formula  space group  system  functional  remark  result
a-InGaZnO (In:Ga:Zn = 4:1:1)  -  O atom (of those within 4 Å) whose 1s level changes most at an O vacancy (charge +2)  r2SCAN with a full core hole  such values missed their lab check; a learned potential made the glass; some sites include a lasting rearrangement of the glass  O K-edge onset shift relative to the same atom without the defect, averaged over 31 sites -0.22 eV; chemical shift of the O K absorption edge onset relative to the same atom with no defect (bottom of the range over 31 sites) -1.38 eV; O K-edge XANES onset shift vs. the same atom without the defect (max of 31 sites) 0.40 eV; standard deviation (1σ) of the O K-edge absorption onset shift over 31 sites 0.34 eV; shift in the O K-edge absorption threshold from that of the same atom with no defect, average of the 5 sites with bonds to 2 indium and 1 gallium atoms -0.21 eV; mean change in the O K-edge absorption threshold of each atom on introducing the defect, over the 4 O atoms bonded to 2 In, 1 Ga and 1 Zn -0.24 eV
AlN2Ti  I41/amd, No. 141  Rh at the Ti position (Rh_Ti), ordered phase of the alloy  PBEsol on r2SCAN geometries  not checked against measurements  dissolution energy of Rh with elemental bulk Rh and Ti as reference states 5.19 eV
elementary step CH3CH2OH* → CH3CHOH* + H* on Cl-covered Ir(111) with 7.8 preadsorbed Cl atoms per nm²  -  in-plane cell area 1.03 nm²  harmonic transition-state theory on r2SCAN+rVV10//rev-vdW-DF2  the same calculation in rev-vdW-DF2 missed its lab check on clean surfaces' barriers; the search may have missed a lower arrangement of the layer; the barrier may be too low, as DFT didn't follow the whole path  log10 of the backward rate constant in site⁻¹ s⁻¹ at 300 °C and unit coverages 11.8; base-10 logarithm of the reaction probability per incident gas molecule at 300 °C, if not blocked by the layer -5.9
bilayer of PtSSe (S-Pt-Se from the bottom) on PtSSe (Se-Pt-S from the bottom) sliding from AcB CaB to AcB AbC stacking  -  site order: bottom to top, uppercase = anion  LDA  the same calculation in r2SCAN+rVV10 missed its lab check  shear domain wall width (Frenkel-Kontorova model) 2.56 nm
O at an interstitial site near the interface between (11-20)-oriented 4H-SiC and its SiO2 overlayer  -  4H-SiC side of interface 2, 7.4 Å deep, C_1Si_2 in the +2 state, Si_4 in the -2 state  HSE06  one site in one model  total spin moment in charge state -1 1 μ_B; length of the shortest bond formed by the O atom, with C, charge state -1 1.400 Å; intrinsic atomic orbital (IAO) partial charge of O in charge state -1 -0.67 e; largest atomic Hirshfeld spin population, on Si, charge state -1 0.15 μ_B
a-SiOₓ (x = 1.75, Si40O70 model)  -  reaction Si-O + HBr → Si-Br + H-O of one molecule with one Si-O bond, one site chosen for a low TS energy: bond length 1.65 Å, Si under attack bound to 3 O and 1 Si, departing O bound to 2 Si, ∠Si–O–Si = 135°  rev-vdW-DF2 on r2SCAN+rVV10 geometries  not checked against measurements; the glass is a bond-switching model  energy of the pre-reaction complex relative to the gas-phase molecule and the bare glass -0.07 eV
diamond cubic Si  Fd-3m, No. 227  N–O defect pair (N_i–O_i), total spin moment of 1 μB in the 0 charge state and 0 μB in the -1 charge state  HISS + one-dimensional multiphonon theory with HSE06 coupling  one charge is never the lowest (negative U); such values missed their lab check badly, and real capture can be far faster  direct non-radiative multiphonon capture cross-section for electrons at room temperature, defect initially in charge state 0 6.5e-15 cm²
rutile O2Sn  P42/mnm, No. 136  Ga–Nb defect pair (Ga_Sn–Nb_Sn), charge +1, spin 1/2, about Cs symmetry, nucleus: Nb with 6 O at 1.86 to 2.09 Å, part of the defect, 4.81 Å from the atom with the most spin  HSE06  transition-metal guests' couplings missed their lab check  smallest-magnitude principal value of the ⁹³Nb hyperfine tensor -0.08 MHz; ⁹³Nb HFC principal value (middle in magnitude) -0.15 MHz; ⁹³Nb principal hyperfine coupling constant of largest magnitude 0.35 MHz; core-polarization contribution to the ⁹³Nb isotropic hyperfine coupling constant 0.02 MHz
amorphous SiO2 surface model (OH coverage = 4.1 nm⁻²)  -  band of the antisymmetric C-H stretch of CH3 bonded to N (the higher in wavenumber of 2 such; one mode per cell) at the reacting site after the step (O)2Hf(NEtMe)2* + H2O → (O)2Hf(NEtMe)(OH)* + HNEtMe (earlier: Hf(NEtMe)4 binds at O-H and loses NEtMe as HNEtMe, then the grafted group loses NEtMe as HNEtMe to another O-H), in-plane cell area of 1.5 nm²  PBEsol  such values missed their lab check in r2SCAN+rVV10; one small patch, and a learned potential made the glass; the product may have lower forms  vibrational frequency in the harmonic approximation 3010 cm-1
gas-phase abstraction Ni(dmap)_2 + CH3 → Ni(CH3N(CH3)CH2CH(CH2)O)(dmap) + CH4, dmap = 1-dimethylamino-2-propoxide  -  dmap: 1-dimethylamino-2-propoxide  ωB97X-D3(BJ)  -  Hirshfeld atomic charge of nickel in product 1 0.17 e; r(C–H) for the bond formed in the second product 1.10 Å; BO_Mayer(C–H) of the new bond in product 2 1.00; q_Hirshfeld(C) in product 2 -0.17 e
the aqueous oxidation of the Ge-Si bond of GeH(OH)2-SiH3 (a cluster model of SiGe) by ClO⁻  -  3 further explicit waters, etchant at 1 mol/L, multistep oxidation  PBE0-D3(BJ)/SMD//B3LYP-D4  this method missed its lab check; the change with temperature is unreliable; only the oxidant's O transfer was searched, and its Cl transfer may be much faster; ωB97M-V's barriers for Ge and SiGe are far above those from measured etch rates  log10(k_Eyring/s⁻¹) per bond at 80 °C with 1 mol/L etchant 5.5
the reaction Cu(P(CH3)3)(Cp)* → Cu(Cp)* + P(CH3)3* on Al-terminated θ-CuAl2(001) precovered with 15.9 Al per nm²  -  1.83 nm² cell  rev-vdW-DF2  this method missed its lab check on clean surfaces' barriers  TS energy vs. gas-phase reactant -1.52 eV; change in apparent activation energy relative to the clean surface, both measured from the gas phase -0.10 eV
(001)-oriented BaTiO3/BaZrO3 perovskite superlattice  -  3/1 superlattice, fully relaxed, space group Pmc2₁, pseudocubic axes with a ≤ b  PBEsol  the same calculation in r2SCAN+rVV10 missed its lab check; the cell is polar, so this may be a frozen ferroelectric's response  soft phonon frequency for polarization along a 154 cm-1; polar soft-mode frequency ω_SM along b 154 cm-1; ω_soft (E ∥ c) 140 cm-1; soft-mode share of the a-axis lattice permittivity 0.14; relative weight of the soft mode in the phonon part of the permittivity (E ∥ b) 0.14; relative contribution of the soft mode to the lattice dielectric constant along c 0.85
GaN(10-10), with one F on each top Ga and one H on each top N, after replacing 6.1 N per nm² by 3 F each  -  0.99 nm² cell  HSE06//r2SCAN+rVV10  -  VBM of the upper half of the slab vs. vacuum -9.43 eV; vacuum-referenced CBM projected on the upper half of the slab -5.25 eV
interstitial O near the interface of ZrO2/SiO2 on Si(001)  -  0.9 Å into the amorphous SiO2 from interface 1, the upper (001) face of Si against SiO2, bonded to 2 Si at charge +1, bonded to 2 Si at charge -2  TASK  one site in one model; its rebonding leaves an atom further out short of a bond; the defect moves or rebonds away from this site; not converged with the cell's size; its depth differs with its charge; the same calculation in HSE06 missed its lab check  effective Hubbard correlation energy U of the defect at charge -1 -2.18 eV
glassy GaF3  -  reaction Ga(PMe3)* + PMe3(g) → Ga(PMe3)2* at a top Ga atom (originally bonded to 5 F), surface area of 1.39 nm² per cell  r2SCAN+rVV10  not checked against measurements; a state may be metastable; one site of one small amorphous model  ligand-uptake reaction energy -1.87 eV
polar Pca2₁ HfO2 with cation-site fractions of 6.25% Sc and 6.25% V  -  stress-free, one Hf28Sc2V2O64 SQS, monodomain, 1 = long axis, 3 = polarization direction with fluorite as the nonpolar reference  HSE06  not checked against measurements  stiffness tensor element c44 78 GPa; stiffness tensor element c55 49 GPa; stiffness tensor element c66 91 GPa
H-terminated Ge(110) (one H per top Ge atom) with 6.6 H per nm² replaced by Br  -  surface area of 1.36 nm² per cell  r2SCAN+rVV10  -  avg. Bader partial charge prior to modification, surface Ge binding 1 added Br 0.31 e; ⟨q_Bader⟩ after modification, surface Ge coordinated by 1 added Br 0.39 e; mean Ge–Ge back-bond length before modification, for back bonds that stay intact, surface Ge bonded to 1 of the added Br 2.433 Å; avg. Ge-Ge back bond length, modified surface, intact bonds, surface Ge with 1 added Br 2.426 Å
H_i point defect near the interface of a-Y2O3 on a-SiO2  -  site in a-Y2O3 at 3.8 Å from interface no. 1, bound to 1 O in the +2 state and to 3 Y in the -1 state, Fermi energy at the a-Y2O3 valence band edge, vs. H2 molecules  HISS  one site in one model; includes a wider rearrangement of the stack; a charge may be bound only by the small cell; its depth differs with its charge; not checked against measurements  formation energy of the +2 charge state -4.93 eV
monoclinic Ga2O3  -  Ce at the Ga position (Ce_Ga), octahedrally coordinated Ga site, q = +1, defect density 1e20 cm⁻³, without phonon-carrier scattering  HSE06 (partly with r2SCAN force constants) + T-matrix and Boltzmann transport  the same calculation in r2SCAN missed its lab check on dopants that give free carriers  average mass-only phonon-defect scattering rate at 1.5 THz 0.56 ns⁻¹; average mass-only phonon-defect scattering rate at 2 THz 2.7 ns⁻¹; average mass-only phonon-defect scattering rate at 3 THz 34 ns⁻¹; average mass-only phonon-defect scattering rate at 4 THz 43 ns⁻¹; average mass-only phonon-defect scattering rate at 6 THz 20 ns⁻¹
Zn-substituted SiGe (F-43m, 3.12% Zn occupancy on the Ge site, 7.3×10²⁰ cm⁻³)  -  ordered alloy, periodically repeated neutral dopants, lattice constants fixed at the undoped r2SCAN values, no SOC  LAK on r2SCAN geometries  not checked against measurements  position of the L conduction-band minimum relative to E_c before doping 0.451 eV; change with doping in the height of the L valley above the conduction band edge 0.012 eV
aqueous conversion of [MoO2(C4H4O5)(OH)(H2O)]⁻ (octahedral, singlet, ligand bound by 1 alcohol O and 1 carboxyl O, protonated at carboxyl O) to [MoO2(C4H4O5)(OH)]⁻ (octahedral, singlet, ligand bound by 1 alcohol O and 2 carboxyl O, protonated at carboxyl O)  -  balanced by liquid water; ligand, in any protonation state: L-malate  ωB97M-V/SMD//B3LYP-D4 with 12 explicit outer waters and a learned potential's vibrations  not checked against measurements; unsure by about 10 kJ/mol  Gibbs energy change under standard-state conditions at 25 °C 5.0 kJ/mol
a-InGaZnO (In:Ga:Zn = 3:1:1)  -  O atom (bonded to 3 In and 1 Zn; 3.60 Å from the defect) at interstitial H (charge -1; as H on metal; nearest metals In at 1.9 Å, In at 2.2 Å, Ga at 2.8 Å, Zn at 2.9 Å and In at 2.9 Å)  r²SCAN  such values missed their lab check; a learned potential made the glass; usually not the lowest form at this charge; the sign means little, as η is near 1  ¹⁷O quadrupolar coupling constant C_Q 2.60 MHz; electric field gradient asymmetry parameter 0.99
dissociation of adsorbed Si2H6 into 2 SiH3* on Si-terminated tetragonal MoSi2(112) precovered with 16.9 F atoms nm⁻²  -  in-plane cell area 1.24 nm²  r2SCAN+rVV10//rev-vdW-DF2  the same calculation in rev-vdW-DF2 missed its lab check on clean surfaces' barriers; the layer has a lower arrangement that the search missed; the surface itself rearranges; the layer rearranges into a higher form than its reference, and a lower one may exist; may include a further rebuilding of the surface; only an estimate, as no saddle converged; it binds differently on the clean surface  change in apparent activation energy relative to the clean surface, both measured from the gas phase 3.83 eV